Calculated properties

TaNb3Se8 in P-3m1 by vdW-DF-cx (remark: doubtful: it includes the strain energy of another functional's geometry) => energy of mixing from TaSe2 and NbSe2 in the P-3m1 structure -0.737 meV/atom